First-principles data

With r2SCAN+rVV10, we obtain for monoclinic P21/c ZrO2 doped with 6.25% Si on the cation sites (epitaxially strained to the (001) plane of the polar phase at 0% biaxial strain, in its own lowest-energy orientation, single Zr30Si2O64 SQS) (remark: not checked against measurements) a mean static relative permittivity at constant strain of 19.3, a strain-clamped static relative permittivity normal to the film, longest cell axis out of plane and unique twofold axis in plane of 17.1, a mean high-frequency relative permittivity of 4.74, a lowest principal low-frequency permittivity at constant strain, electronic plus ionic of 16.7, an intermediate principal value of the clamped static dielectric tensor of 18.6 and an ε_max^S (static, largest principal value) of 22.5.
With r2SCAN+rVV10 with PBEsol's Born charges and ε∞, we obtain for a rutile (001) TiO2/HfO2 SL (1 and 1 cation planes in turn, stress-free, space group Cmm2, the ideal rutile cell's axes a ≤ b, single domain at 0 K and fixed strain) (remark: this method missed its lab check; the cell is polar, so this may be a frozen ferroelectric's response; undoped rutile TiO2 comes out much too soft) an isotropic average of the static dielectric tensor of 34.2, a static dielectric constant perpendicular to the layers of 30.3, an a-axis static dielectric constant of 36.2, a static dielectric tensor component εbb of 36.2 and a c-axis static dielectric constant of 30.3.
Calculations on anatase TiO2 co-doped with 1 La substituting for Ti and 1 interstitial H per 16 formula units (lowest arrangement found, stress-free, space group Pm, the ideal anatase cell's axes a ≤ b, single domain at 0 K and fixed strain) with r2SCAN+rVV10 with PBEsol's Born charges and ε∞ (remark: this method missed its lab check) yield an isotropic average of the static dielectric tensor of 39.9, an a-axis static dielectric constant of 42.9, a static dielectric tensor component εbb of 50.5 and a c-axis static dielectric constant of 26.4.
Calculations on Hf0.5Zr0.5O2 with the monoclinic P21/c structure, Y acceptors on 6.25% of the cation sublattice, O-site vacancies (1.56%) providing charge compensation (epitaxially strained to the (111) plane of the polar phase at +1% biaxial strain, in its own lowest-energy orientation, single Hf15Zr15Y2O63 SQS) with r²SCAN (remark: not checked against measurements; the monoclinic phase is strongly distorted) yield a mean static relative permittivity at constant strain of 30.5, a static relative permittivity perpendicular to the film, strain fixed, long axis ~55° and twofold axis ~55° from the normal, normal in its acute angle of 26.4, a mean high-frequency relative permittivity of 4.61, a lowest principal low-frequency permittivity at constant strain, electronic plus ionic of 19.0, an intermediate principal value of the clamped static dielectric tensor of 26.0 and an ε_max^S (static, largest principal value) of 46.4.
Calculations on polar o-Hf0.5Zr0.5O2 co-doped on the cation sublattice with La (6.25%) and Ta (6.25%) ((001)-oriented film at 0% biaxial strain, single Hf14Zr14La2Ta2O64 special quasirandom structure) with LDA (remark: not checked against measurements) yield a mean static relative permittivity at constant strain of 24.7, a through-thickness static dielectric constant at fixed strain of 25.2, a mean high-frequency relative permittivity of 5.38, a static k value along the long a-axis at fixed strain of 21.5, a static dielectric constant along b at fixed strain of 27.4 and a static dielectric constant along the polar c axis at fixed strain of 25.2.
With HSE, we obtain for Gd/F co-substituted tetragonal Hf0.5Zr0.5O2 of space group P42/nmc, with Gd on 3.12% of cation sites and F on 1.56% of anion sites (σ = 0, single SQS configuration, Zr16Hf15GdO63F) (remark: the same calculation in r2SCAN+rVV10 missed its lab check; functionals disagree widely) a mean static relative permittivity at constant strain of 73.3, a lowest principal low-frequency permittivity at constant strain, electronic plus ionic of 18.7, an intermediate principal value of the clamped static dielectric tensor of 96.7 and an ε_max^S (static, largest principal value) of 104.4.
With GGA-PBEsol, we obtain for ZrO2 with the monoclinic P21/c structure, Y acceptors on 6.25% of the cation sublattice, O-site vacancies (1.56%) providing charge compensation (epitaxially strained to the (001) plane of the polar phase at +1% biaxial strain, in its own lowest-energy orientation, single Zr30Y2O63 SQS) (remark: not checked against measurements) a mean static relative permittivity at constant strain of 20.8, a strain-clamped static relative permittivity normal to the film, longest cell axis out of plane and unique twofold axis in plane of 17.5, a mean high-frequency relative permittivity of 5.22, a lowest principal low-frequency permittivity at constant strain, electronic plus ionic of 17.3, an intermediate principal value of the clamped static dielectric tensor of 22.3 and an ε_max^S (static, largest principal value) of 23.0.
With r²SCAN, we obtain for tetragonal HfO2 in P42/nmc with Zr on 75% of cation sites, dopants filling adjacent cation planes in sequence, normal to b of the polar phase (σ = 0, Zr24Hf8O64 supercell) (remark: the same calculation in r2SCAN+rVV10 missed its lab check) a mean static relative permittivity at constant strain of 65.8, a lowest principal low-frequency permittivity at constant strain, electronic plus ionic of 17.8, an intermediate principal value of the clamped static dielectric tensor of 87.4 and an ε_max^S (static, largest principal value) of 92.0.
With LDA, we obtain for the polar Pca2₁ phase of ZrO2 with 6.25 cat.% K and compensating vacancies on 4.69% of O sites (σ = 0, single SQS configuration, Zr30K2O61) (remark: a more distorted form of the stress-free polar phase is lower) a mean static relative permittivity at constant strain of 23.9, a static k value along the long a-axis at fixed strain of 21.2, a static dielectric constant along b at fixed strain of 24.6 and a static dielectric constant along the polar c axis at fixed strain of 25.8.
Calculations on HfO2:Si (Pca2₁, Si on 3.12% of cation sites) (σ = 0, single SQS configuration, Hf31SiO64) with GGA-PBEsol yield a mean static relative permittivity at constant strain of 23.4, a static k value along the long a-axis at fixed strain of 20.2, a static dielectric constant along b at fixed strain of 26.1 and a static dielectric constant along the polar c axis at fixed strain of 23.7.
With GGA-PBEsol, we obtain for anatase TiO2 with 3 Si for Ti in 8 formula units (one quasi-random cell, stress-free, space group P2, the ideal anatase cell's axes a ≤ b, single domain at 0 K and fixed strain) (remark: the same calculation in r2SCAN+rVV10 missed its lab check) an isotropic average of the static dielectric tensor of 26.1, an a-axis static dielectric constant of 27.8, a static dielectric tensor component εbb of 27.8 and a c-axis static dielectric constant of 22.7.
Calculations on ZrO2 with the monoclinic P21/c structure, Ga acceptors on 6.25% of the cation sublattice, O-site vacancies (1.56%) providing charge compensation (epitaxially strained to the (001) plane of the polar phase at -3% biaxial strain, in its own lowest-energy orientation, single Zr30Ga2O63 SQS) with r2SCAN+rVV10 (remark: not checked against measurements) yield a mean static relative permittivity at constant strain of 18.7, a strain-clamped static relative permittivity normal to the film, longest cell axis out of plane and unique twofold axis in plane of 16.2, a mean high-frequency relative permittivity of 4.86, a lowest principal low-frequency permittivity at constant strain, electronic plus ionic of 15.8, an intermediate principal value of the clamped static dielectric tensor of 19.4 and an ε_max^S (static, largest principal value) of 20.9.